Computed values

Crystal; Case; Functional; Remark; d(Si–H) of the new bond in the product [Å]
Si0.5Ge0.5(100)-(2×1), with one Cl on each dimer atom; etch step (*GeCl)(*Si)2SiCl + H(g) → (*Si)2SiHCl + *GeCl• (H• breaking the Si-Ge dimer bond, from the Si side), at a site where one Si atom starts bonded to Cl at 2.05, Si at 2.35, Si at 2.36, Ge at 2.47 Å, 1.22 nm² cell; r2SCAN+rVV10; one random arrangement of the alloy; 1.49